Calculated properties

1. tetragonal TiTaO4 (I-4m2): DFT-r2SCAN computed band-gap energy 0.00 eV